formula	case	functional	remark	result
polar orthorhombic (Pca21) Hf0.5Zr0.5O2 with Ce on 6.25% of the cation sites	(111) film at +2% biaxial strain, one quasi-random Hf15Zr15Ce2O64 cell, uniform polarization reversal with the polar and spacer layers swapping roles	r2SCAN+rVV10	not checked against measurements; another path to the same state is lower	switching barrier 66.7 meV per formula unit
Hf0.5Zr0.5O2 in the polar orthorhombic Pca2_1 structure with Nb replacing 12.5% of the cations and 3.12% of the cation sites left empty for charge compensation	stress-free, one Zr14Hf13Nb4O64 SQS, homogeneous ferroelectric reversal, oxygen shifting across the cation planes via the Pbcm phase	HSE06 on r2SCAN+rVV10 geometries	not checked against measurements	switching barrier 174.8 meV per formula unit
Dy-doped polar orthorhombic HfO2 (Pca2₁) with Dy on 12.5% of cation sites and charge-compensating vacancies on 3.12% of O sites	stress-free boundary conditions, one quasirandom Hf28Dy4O62 simulation cell, whole-cell polarization switching that swaps polar and spacer layers	r2SCAN+rVV10	not checked against measurements	switching barrier 50.3 meV per formula unit; energy of the reversed state relative to the start, with the dopants left in place 42.3 meV per formula unit; spontaneous polarization (half the charge switched along c) 43.3 μC/cm²
ferroelectric orthorhombic (Pca2_1) HfO2 with 3.12% uncompensated oxygen vacancies (per O site)	(111) film at -2% biaxial strain, Hf32O62 cell, lowest unconstrained path found for polarization reversal in 32 formula units	DFT (r2SCAN)	not checked against measurements; a path that begins at a vacancy wasn't tried	switching barrier 29.2 meV per formula unit
Mg-doped wurtzite ZnO with Mg on 16.7% of cation sites	(0001) film biaxially strained by -2%, one Zn40Mg8O48 SQS, P reversal in 48 f.u., lowest path found, path unconstrained	DFT (PBEsol)	not checked against measurements	switching barrier 63.4 meV per formula unit
Y-doped polar orthorhombic HfO2 (Pca2₁) with Y on 6.25% of cation sites and charge-compensating vacancies on 1.56% of O sites	zero pressure, single Hf30Y2O63 SQS realization, uniform (no nucleation or domain walls) switching through the tetragonal phase	r2SCAN+rVV10	not checked against measurements; the tetragonal structure is distorted	switching barrier 66.4 meV per formula unit; energy of the reversed state relative to the start, with the dopants left in place 17.9 meV per formula unit
Lu-doped wurtzite AlN with Lu on 33.3% of cation sites	(0001) film biaxially strained by -1%, one Al32Lu16N48 SQS, P reversal in 48 f.u., lowest path found, path unconstrained	r2SCAN+rVV10	not checked against measurements	switching barrier 53.4 meV per formula unit
wurtzite AlN alloyed with Zn at 2.08% of the metal sites and O at 2.08% of the non-metal sites	zero stress, one Al47ZnN47O SQS supercell, coherent switching path through the planar layered-hexagonal structure	HSE06 on r2SCAN+rVV10 geometries	not checked against measurements	switching barrier 223.4 meV per formula unit
polar orthorhombic (Pca21) ZrO2 with Ti on 6.25% of the cation sites	(111) film at -3% biaxial strain, one quasi-random Zr30Ti2O64 cell, uniform polarization reversal with oxygen crossing the cation planes, through Pbcm	r2SCAN+rVV10	not checked against measurements	switching barrier 85.7 meV per formula unit; energy of the reversed state relative to the start, with the dopants left in place -5.8 meV per formula unit; spontaneous polarization (half the charge switched along c) 64.5 μC/cm²; spontaneous polarization (normal to the film) 38.9 μC/cm²
Y-doped wurtzite Al0.75Sc0.25N with Y on 16.7% of cation sites	(0001) layer under equibiaxial strain of +3%, one Al28Sc12Y8N48 special quasi-random cell, domain-wall-free polarity inversion through the h-BN-like layered structure	r2SCAN+rVV10	not checked against measurements	switching barrier 99.8 meV per formula unit; energy of the reversed state relative to the start, with the dopants left in place 2.4 meV per formula unit
Cr-doped polar orthorhombic ZrO2 (Pca2₁) with Cr on 6.25% of cation sites and charge-compensating vacancies on 1.56% of O sites	stress-free boundary conditions, one quasirandom Zr30Cr2O63 simulation cell, whole-cell polarization switching that swaps polar and spacer layers	DFT (r2SCAN)	not checked against measurements	switching barrier 33.6 meV per formula unit; energy of the reversed state relative to the start, with the dopants left in place 17.7 meV per formula unit; spontaneous polarization (half the charge switched along c) 43.5 μC/cm²
polar orthorhombic HfO2 with both Sn substitution (6.25% of cation sites) and uncompensated O-site vacancies (1.56% of O sites)	stress-free boundary conditions, one quasirandom Hf30Sn2O63 simulation cell, whole-cell polarization switching that swaps polar and spacer layers	DFT (PBEsol)	not checked against measurements	switching barrier 78.5 meV per formula unit; energy of the reversed state relative to the start, with the dopants left in place 18.9 meV per formula unit; spontaneous polarization (half the charge switched along c) 50.9 μC/cm²